Calculated properties

crystal	system	theory	isotropic ¹⁷O hyperfine coupling a [MHz]	axial ¹⁷O hyperfine coupling b (A∥ = a + 2b) [MHz]	quadrupole coupling eQVzz/h of ¹⁷O [MHz]	net spin on the atom (in its Voronoi cell) [electrons]
monoclinic hafnia	S_{O}-Vac_{O} pair, charge +1, spin 1/2, on the O site with 3 Hf at a mean 2.08 Å and the O site with 3 Hf at a mean 2.08 Å, about C1 symmetry, nucleus: O with 4 Hf at 2.10 to 2.29 Å, 2.15 Å from the atom with the most spin	PBEsol on HSE06 geometries	-6.51	-3.73	0.77	0.060